First-principles data

Formula  Space group  System  Method  Atomic volume [Å3/atom]
Mo<sub>5</sub>Ti  P-3m1  -  DFT (r2SCAN)  15.6
GaHg<sub>2</sub>CuSe<sub>3</sub>S  Cm  -  DFT (r2SCAN)  24.6
Ba<sub>3</sub>SeO<sub>6</sub>  R-3  -  r2SCAN+rVV10  15.7
Si<sub>8</sub>Ge<sub>3</sub>C<sub>3</sub>Sn<sub>2</sub>  Pm  at 1.5 GPa  PET-MAD-S 1.6 (machine-learned potential)  17.6
VMo<sub>2</sub>Te<sub>6</sub>  C2/m  -  r2SCAN+rVV10  26.3
Pd<sub>6</sub>TaSc  P4/mmm  -  DFT (r2SCAN)  15.5
Zr<sub>3</sub>MgP  Pm-3m  -  MACE-MPA-0 (machine-learned potential)  23.5
ZnAu<sub>3</sub>Y<sub>4</sub>  P4/mmm  -  PET-OMAD-S (machine-learned potential)  22.2